When an O atom (neighbours Ga at 1.84 Å (which has 3 O), Zn at 1.96 Å (4 O), In at 2.07 Å (6 O); 3.0 Å from the defect) at an O vacancy (charge 0; the missing O was bonded to 1 Ga and 2 Zn; nearest metals Zn at 1.5 Å, Ga at 1.6 Å, Zn at 1.8 Å, Zn at 3.4 Å and In at 3.6 Å) in a-InGaZnO (In:Ga:Zn = 1:1:4) is calculated with LAK on r²SCAN geometries (remark: such values missed their lab check; a learned potential made the glass), the nuclear quadrupole coupling constant C_Q of ¹⁷O is 5.11 MHz and the asymmetry ηQ of the quadrupole coupling tensor is 0.48.